{"compound": "As vacancy near where Al₂O₃ meets the cation-terminated (001) face of In₀.₅Ga₀.₅As", "system": "(2 Ga, 2 In)-coordinated site in In₀.₅Ga₀.₅As, d = 1.9 Å from interface 2, lower cation-terminated (001) face in contact with Al₂O₃", "method": "HSE06", "remark": "one site in one model; one charge is only metastable; includes a wider rearrangement of the stack; this method missed its lab check", "ε_vert(+1→0) − E_VBM(In₀.₅Ga₀.₅As) [eV]": 1.31, "lattice relaxation energy following the vertical +1 → 0 transition [eV]": 0.48, "ε_vert(0→+1) − E_VBM(In₀.₅Ga₀.₅As) [eV]": 0.30, "lattice relaxation energy following the vertical 0 → +1 transition [eV]": 0.53, "mass-weighted displacement ΔQ between charge states +1 and 0 [amu^½ Å]": 8.1}